compound, symmetry, functional, remark, E_form [eV per atom]
La2Rh4Si4ON, P4/mmm, HSE06, doubtful: it includes the strain energy of another functional's geometry, -1.51